Computed values

At the rev-vdW-DF2 level, the band of the bend of OH bonded to two Hf (the 5th highest in wavenumber of 7 such; 2 modes per cell) at the reacting site after the step O-HfCl3* + H2O → O-HfCl2(OH)* + HCl (earlier: HfCl4 binds at O-H and loses Cl as HCl) on amorphous HfO2 with 6.7 OH per nm² (1.2 nm² cell) (remark: such values missed their lab check in r2SCAN+rVV10; one small patch, and a learned potential made the glass; the product may have lower forms) shows an ω_harm (intensity-weighted mean) of 739 cm⁻¹. At the HSEsol level, Al_{Si}-Liᵢ in alpha-quartz SiO₂ (space group P3₂21) (lowest formation energy configuration for each q) (remark: not checked against measurements) shows a lowest eigenvalue of the elastic dipole tensor in charge state 0 (positive for lattice expansion) of 1.4 eV, a middle principal value of the elastic dipole tensor P_ij at q = 0 (positive = expands the crystal) of 2.1 eV and a largest eigenvalue of the defect force-dipole tensor at charge 0 (positive when the defect expands the lattice) of 5.4 eV. According to r2SCAN, Rh (space group Fm3̄m) ((001)[110] shear loading, all other σ_ij = 0) (remark: past the first instability in r2SCAN) has an ε_⊥ (normal to the slip plane) at shear strain γ = 14% of 3.0 %, an ε_⊥ (normal to the slip plane) at shear strain γ = 17.5% of 4.6 %, an ε_⊥ (normal to the slip plane) at shear strain γ = 18.6% of 5.2 %, an ε_⊥ (normal to the slip plane) at shear strain γ = 21% of 6.7 % and an ε_⊥ (normal to the slip plane) at shear strain γ = 24.5% of 9.1 %. At the optB88-vdW//rev-vdW-DF2 level, the reaction TiI4* → TiI3* + I* on Al-terminated γ-TiAl(110) precovered with 8.8 CH3 per nm² (periodic surface cell of 1.37 square nanometres) (remark: the same calculation in rev-vdW-DF2 missed its lab check on clean surfaces' barriers; the layer has a lower arrangement that the search missed; the surface itself rearranges; counts from the reactant's rearranged layer; the search may have missed a lower arrangement of the layer; may include a further rebuilding of the surface; the layer is metastable; it binds differently on the clean surface; DFT didn't follow the whole path; the clean surface's value is doubtful) shows a transition-state destabilization relative to the clean surface, both energies referenced to the gas (positive = less stable) of 0.54 eV. At the HSE06 ΔSCF on r²SCAN+rVV10 geometries level, a surface O atom (bonded to Ti, and to Ti of the adsorbate; 0.1 Å below the adsorbate-free surface's top heavy atom) beside the adsorbed product of the step O-TiI3* + H2O → O-TiI2(OH)* + HI (earlier: TiI4 binds at O-H and loses I as HI) on hydroxylated anatase TiO₂(001) at a terminal OH coverage of 4.7 nm⁻² (0.78 nm⁻² coverage) (remark: its lab check passed, but had no case like this; the real surface's full reconstruction is left out; the product may have lower forms) shows a binding energy E_b of the oxygen 1s level with respect to the vacuum level of the surface without adsorbates (calibrated to one measured line) of 536.03 eV and an O 1s binding energy shift relative to the substrate peak of 0.27 eV. According to HSE06-D3(BJ)//r²SCAN+rVV10, the reaction Zr(OiPr)2* + F* + iPrOH(g) → Zr(OiPr)3* + HF(g) at a top Zr atom (originally bonded to 6 F; already out on the surface, 6.4 Å from its lattice site) on F-terminated m-ZrO₂(1̄11) (18.0 F nm⁻²) (1.33 nm² supercell with the surface rebuilt) (remark: not checked against measurements; includes a rearrangement of the surface; the surface has many rebuilt forms, and lower ones may exist; the surface is metastable, as it has a lower form) has a reaction energy ΔE for taking up the ligand of -0.03 eV. At the r2SCAN level, Cl_{O} in cuprite (Cu₂O) (spin magnetic moments of 1 and 0 μB in charge states 0 and -1, respectively, metastable in charge state -1) (remark: it has rearranged away from the named sites; one charge is never the lowest (negative U)) shows an offset ΔQ of the potential energy curve minima for charge states 0 and -1 of 4.14 amu^½ Å and a ΔR_max between charge states 0 and -1 of 0.39 angstrom. At the r2SCAN level, Wᵢ in sapphire (Al₂O₃) (net spin moment: 2 μB for charge +2, 1 μB for charge +1) (remark: such values missed their lab check) shows a Franck–Condon relaxation energy in charge state +2 after a vertical transition from charge state +1 of 1.10 eV, a Huang-Rhys parameter for charge state +2, from the relaxed geometry of charge state +1 of 13, an energy of the effective phonon mode at charge +2, 1D configuration coordinate for the +2/+1 transition of 75 meV, a Franck–Condon relaxation energy in charge state +1 after a vertical transition from charge state +2 of 1.09 eV, a Huang-Rhys parameter for charge state +1, from the relaxed geometry of charge state +2 of 13 and an energy of the effective phonon mode at charge +1, 1D configuration coordinate for the +2/+1 transition of 74 meV. At the r²SCAN+rVV10 level, a single Re adatom on monolayer WS₂ (remark: this method missed its lab check on metal adatoms; one such structure, met by chance) shows an E_ad from the free atom, after surface incorporation or rearrangement of -3.011 eV. According to HSE06 ΔSCF on r²SCAN geometries, Ca_{Ga}-V_{N} in wurtzite GaN (charge +2, atom: Ga with 3 N at 1.86 to 1.87 Å, 2.4 Å from the defect) (remark: such values missed their lab check, which had only other elements) has a ΔBE(Ga 2p) vs. defect-free bulk of 1.81 eV. According to transition-state theory with Eckart tunneling on CCSD(T)//ωB97X-D3(BJ), the gas-phase formation of BCl₂CH₃ and CH₄ from BCl(CH₃)₂ and HCl by protonolysis (remark: the same calculation in ωB97M-V missed its lab check on rates) has a log₁₀[k_∞(100 °C)/(cm³ molec⁻¹ s⁻¹)] of -29.5, a log₁₀[k_∞(200 °C)/(cm³ molec⁻¹ s⁻¹)] of -26.1, a log₁₀[k_∞(300 °C)/(cm³ molec⁻¹ s⁻¹)] of -23.9 and a log₁₀[k_∞(400 °C)/(cm³ molec⁻¹ s⁻¹)] of -22.3. According to r²SCAN+rVV10, the reaction OH(surface) + 1/2 Br2(g) → Br(surface) + 1/2 O2(g) + 1/2 H2(g) on β-Si₃N₄(0001) carrying OH at 6.0 per nm² and NH at 6.0 per nm², with 6.0 OH per nm² converted to Br (in-plane supercell area: 1.50 nm2) (remark: not checked against measurements; the starting surface has a lower form) has a mean reaction energy between zero coverage and this coverage of 2.29 eV. According to ωB97X-D3(BJ), the exchange reaction Co(CH₂CHCH₂)(CO)₃(g) + AlH(CH₃)₂(g) → CoH(CO)₃(g) + Al(CH₂CHCH₂)(CH₃)₂(g) has a new Co–H bond length in the first product of 1.50 angstrom, a MBO(Co–H) for the new bond in the first product of 0.70, a Hirshfeld stockholder charge on the first product's cobalt atom of -0.07 e, a d(Al–C) of the new bond in the second product of 2.00 angstrom, a BO_Mayer(Al–C) of the new bond in product 2 of 1.48 and an Al Hirshfeld charge (product 2) of 0.49 e. According to r²SCAN+rVV10, a shorted thin-film capacitor of wurtzite-structured ZnO(0001) with C-terminated TiC(111) as top and bottom electrodes (monodomain film of 8 cation layers, rocksalt TiC electrodes strained to the film lattice, sharp interfaces, layer index increasing along P) (remark: not checked against measurements; the electrode is strained by up to 5.7%; an electrode reconstructed) has an out-of-plane polar cation–anion displacement in cation layer 1 of 0.72 angstrom, an out-of-plane polar cation–anion displacement in cation layer 2 of 0.69 angstrom, an out-of-plane polar cation–anion displacement in cation layer 3 of 0.66 angstrom, an out-of-plane polar cation–anion displacement in cation layer 4 of 0.64 angstrom, an out-of-plane polar cation–anion displacement in cation layer 5 of 0.63 angstrom and an out-of-plane polar cation–anion displacement in cation layer 6 of 0.63 angstrom. At the PBEsol level, Si substituting for Sc at the coincidence interface of Al3Sc(111) with Si-terminated 3C-SiC(111) (one solute per 1.16 nm² of interface, lattice-matched at 4:13 surface cells with a 13.9° twist, mismatch strain of 4.1% and 4.1% taken up by SiC) (remark: not checked against measurements; an idealized interface, with no sites tried inside the SiC) shows a ΔE_seg for the lowest-energy segregation site, bulk Al₃Sc substitutional reference (negative = attractive) of -1.62 eV. At the PBE0-D3(BJ)//ωB97X-D3(BJ) level, the reactant complex of the gas-phase abstraction Rh(EtCp)(chd) + CH3 → Rh(cyclo[C(CH2CH2)CHCHCHCH])(chd) + CH4 (doublet; chd: 1,3-cyclohexadiene) (remark: not checked against measurements) shows a relative enthalpy ΔH at 298 K (isolated reactants taken as zero) of -5.7 kJ mol⁻¹. At the B3LYP-D4/C-PCM with 12 explicit outer waters level, SiO(C₇H₄O₃)(OH)₂²⁻ (aq) (tetrahedral, singlet, ligand bound by 1 phenolic O; ligand, in any protonation state: salicylate) shows a mean bond length from Si to the ligand's phenolic O of 1.677 angstrom, an average silicon–oxo bond length of 1.579 angstrom, a mean Si–O(hydroxido) bond length of 1.651 angstrom, a H-bond count with outer waters (solute as donor) of 0.00 and a n_HB accepted from outer-shell waters of 7. At the rev-vdW-DF2 level, CH3N(CH2)CH2CH2N(CH3)CH3 adsorbed on Al-terminated NiAl(100) shows a d(C_ads–Al_surf), shortest of 2.08 angstrom, a d(N_ads–Al_surf), shortest of 2.10 angstrom, a r_max(C–N), adsorbate-internal bonds of 1.54 angstrom and a C–C bond length in the adsorbate of 1.54 angstrom. According to r²SCAN on HSE06 geometries, C_{B}-Mg_{B} in BN (space group F4̄3m) (charge +1, spin 1/2, about Cs symmetry, nucleus: B with 4 N at 1.52 to 1.57 Å, 1.52 Å from the atom with the most spin) has an e²qQ/h for ¹¹B of 0.30 MHz and a spin-up minus spin-down electron count in the atom's Voronoi cell of -0.005 electrons. According to r2SCAN, an O atom (bonded to 1 In and 3 Zn; 3.48 Å from the defect) at two interstitial H from a split H2 (charge 0; as one H on metal and a hydroxyl; the metals nearest to either H are Zn at 1.7 Å, In at 2.1 Å, Zn at 2.5 Å, Zn at 2.5 Å and In at 2.7 Å) in a-InGaZnO₄ cooled at a rate of 270 × 10¹² K/s (remark: not checked against measurements; a learned potential made the glass; with the core hole its sign may differ) has a ΔE_B(O 1s, initial state) with respect to the pristine-film O average of 0.05 eV and an initial-state O 1s core-level binding energy shift relative to the same atom in the defect-free structure of 0.39 eV. According to RPBE//rev-vdW-DF2, the reaction Ir(MeCp)(cod)* → Ir(cyclo[C(CH2)CHCHCHCH])(cod)* + H* on Ir(211) precovered with 7.7 O per nm² (1.82 nm² cell, cod: 1,5-cyclooctadiene) has an E_TS − E(gas-phase reactant) of 2.61 eV. According to LAK ΔSCF on r²SCAN geometries, an O atom (of a hydroxyl; neighbours Ga at 2.10 Å (which has 6 O), In at 2.13 Å (6 O), In at 2.33 Å (5 O); H at 0.980 Å; 0.98 Å from the defect) at interstitial H (charge +1; as a hydroxyl; nearest metals Ga at 2.3 Å, In at 2.4 Å, Ga at 2.5 Å, In at 2.7 Å and Ga at 2.8 Å) in amorphous oxide of In and Ga in the atomic ratio 1:5 (remark: a learned potential made the glass; without the cell's charged background, about 0.2 eV higher per unit of positive charge) has a core-electron binding energy shift ΔCEBE of O 1s from the O mean in the defect-free film of 1.39 eV. According to HSE06, Bi_{Zr} in monoclinic ZrO₂ (charge 0, spin 1/2, about C1 symmetry, nucleus: Zr with 7 O at 2.05 to 2.28 Å, 3.95 Å from the atom with the most spin) (remark: this charge is never the stable one; the isotropic part is numerically unsure by about 3 MHz; the isotropic part lacks core polarization) has a ⁹¹Zr hyperfine interaction tensor eigenvalue closest to zero of -2.66 MHz, an A(⁹¹Zr) principal value (middle in magnitude) of -3.04 MHz and a zirconium-91 principal hyperfine coupling (largest in magnitude) of -6.87 MHz. According to HISS, V_{O} in α-SnO (space group P4/nmm) (net spin moment: 0 μB for charge +2, 1 μB for charge +1) (remark: one charge is never the lowest (negative U); from an extrapolated curve; such barriers missed their lab check, and real ones can be far lower) has a ΔE_b for electron capture, q = +2 (classical, from potential energy curves along the configuration coordinate) of 0.03 eV, a Marcus electron-capture barrier, q = +2 of 0.02 eV and a Marcus barrier for hole capture in charge state +1 of 0.02 eV.